Simulation summary

Within LAK on r²SCAN geometries, a Ga atom (bonded to 4 O; 2.35 Å from the defect) at interstitial H (charge +1; as a hydroxyl; nearest metals Ga at 2.3 Å, Ga at 2.6 Å, In at 2.7 Å, Ga at 2.9 Å and Ga at 3.1 Å) in low-density amorphous structure of InGaZnO4 at 4.75 grams per cubic centimetre (remark: such values missed their lab check; a learned potential made the glass; includes a lasting rearrangement of the glass) is found to have a ⁷¹Ga NMR quadrupolar coupling parameter C_Q of 16.3 MHz.